P_{O} (site 2 of 3) in Sr2MnGe2O7 melilite (1 in 28) was studied in PBEsol+DMFT, where its long-time d-shell moment in the paramagnet (maximum over sites) equals 4.823 Bohr magnetons and its maximum instantaneous local moment of a d shell equals 4.840 Bohr magnetons.
FePtCu3 (Cm) was studied in PBEsol+DMFT, where its long-time d-shell moment in the paramagnet (maximum over sites) equals 2.382 Bohr magnetons and its maximum instantaneous local moment of a d shell equals 2.652 Bohr magnetons.